compound	symmetry	functional	interband ε<sub>2</sub> averaged over 800–2500 nm
Ta2Pd9Ag	P4/mmm	r2SCAN	26
Sc-Rh-In compound Sc<sub>2</sub>Rh<sub>2</sub>In<sub>3</sub>	C2/m	r2SCAN	32
YMg2Au4Ga	R-3m	r2SCAN	44
Lu-Pb compound Lu<sub>5</sub>Pb<sub>3</sub>	P6<sub>3</sub>/mcm	r2SCAN	20
Sr-Au-Ga compound SrAu<sub>6</sub>Ga<sub>2</sub>	C2/m	r2SCAN	44
Zr-Pd-Zn compound ZrPd<sub>4</sub>Zn<sub>3</sub>	R-3m	r2SCAN	33
Ba-Pd-Pt compound Ba<sub>2</sub>PdPt	P2<sub>1</sub>/m	r2SCAN	21
Ba<sub>3</sub>InGaSi<sub>2</sub> (barium indium gallium silicide)	Imm2	r2SCAN	10